Simulation summary

Task: estimate the LAK on r2SCAN geometries result for a Ga atom (bonded to 4 O; 3.79 Å from the defect) at an O vacancy holding one H (charge +1; as H on metal; the missing O was bonded to 3 Ga; nearest metals Ga at 1.6 Å, Ga at 2.0 Å, Ga at 3.0 Å, Ga at 3.1 Å and Zn at 3.3 Å) in amorphous Ga-Zn oxide (Ga:Zn = 5:1) (remark: such values missed their lab check; a learned potential made the glass; includes a lasting rearrangement of the glass).
Answer: nuclear quadrupole coupling constant C_Q of ⁷¹Ga 22.7 MHz

Q: What does HSE06 on r2SCAN geometries give for a Ga atom (bonded to 4 O; 3.38 Å from the defect) at an O vacancy with two H 4.0 and 5.8 Å away (charge +2; as one H on metal and a hydroxyl; the missing O was bonded to 3 Ga; the metals nearest to the vacant site are Ga at 2.1 Å, Ga at 2.2 Å, Ga at 2.6 Å, Ga at 2.8 Å and Ga at 3.0 Å) in a-InGaO (In:Ga = 1:5) (remark: such values missed their lab check; a learned potential made the glass; includes a lasting rearrangement of the glass)?
A: The nuclear quadrupole coupling constant C_Q of ⁷¹Ga is 12.4 MHz.